Simulation summary

Compound; Space group; Case; Theory; Remark; Result
titanium trialuminide; I4/mmm, #139; random distribution of interstitial carbon, D0₂₂ structure, 6.2 defects per 100 lattice sites; PBEsol; -; "rms displacement u_rms of atoms from their lattice sites 0.07 angstrom; ε₁,max over all cells, relative to the perfect crystal at equal volume, ±2 points 1.5 %; average number of Al neighbors per interstitial atom 4; average number of Ti neighbors per interstitial atom 2"
YAl3; P63/mmc, #194; randomly distributed Y vacancies, defect-to-lattice-site ratio 6.2:100, corresponding to 25% of the yttrium positions; PBEsol; a cell changed shape, which a film might not allow; "rms displacement u_rms of atoms from their lattice sites 0.22 angstrom; ε₁,max over all cells, relative to the perfect crystal at equal volume, ±2 points 3.6 %"
ruthenium; P63/mmc, #194; randomly distributed substitutional Mo on Ru sites, 3.1 defects per 100 lattice sites; PBEsol; -; "rms displacement u_rms of atoms from their lattice sites 0.01 angstrom; ε₁,max over all cells, relative to the perfect crystal at equal volume, ±2 points 0.1 %"
aluminum; Fm-3m, #225; randomly distributed substitutional Co on Al sites, concentration of 12.0 per 100 lattice sites, magnetic moments initialized parallel; PBEsol; -; "rms displacement u_rms of atoms from their lattice sites 0.18 angstrom; ε₁,max over all cells, relative to the perfect crystal at equal volume, ±2 points 0.7 %"
NiAl; Pm-3m; randomly placed Pt atoms on Ni sites, 6.1 per 100 lattice sites, or 12% of the Ni sites; PBEsol; -; "rms displacement u_rms of atoms from their lattice sites 0.06 angstrom; ε₁,max over all cells, relative to the perfect crystal at equal volume, ±2 points 0.2 %"
scandium trialuminide; Pm-3m, #221; randomly distributed substitutional Sb on Al sites, defect-to-lattice-site ratio 12.0:100, corresponding to 16% of the aluminum positions; PBEsol; -; "rms displacement u_rms of atoms from their lattice sites 0.11 angstrom; ε₁,max over all cells, relative to the perfect crystal at equal volume, ±2 points 1.3 %"
copper dialuminide; I4/mcm, #140; randomly distributed substitutional Sb on Al sites, defect-to-lattice-site ratio 11.9:100, corresponding to 18% of the aluminum positions; PBEsol; not fully relaxed; "rms displacement u_rms of atoms from their lattice sites 0.13 angstrom; ε₁,max over all cells, relative to the perfect crystal at equal volume, ±2 points 1.5 %"